First-principles data

BaPdO3 (C2/m) / WC (remark: doubtful) / average electron effective mass 1.05 m_0
C54 titanium disilicide, under biaxial strain of -2.4% in the (001) plane / MS-PBEl / DOS near EF (about ±0.2 eV) 0.349 states/eV per atom / strain energy Es 17.87 meV atom⁻¹ / average in-plane stress (tensile positive) -9.084 GPa